At the r²SCAN level, Ti5Ge3 on InAs(110) shows an interfacial energy σ of 0.521 J m⁻².

At the r2SCAN+rVV10 level, L21 Co2FeAl (111) on a rhombohedral Al2O3 (0001) substrate (remark: this method failed a lab check: work of separation) shows a W_sep of 1.77 J m⁻².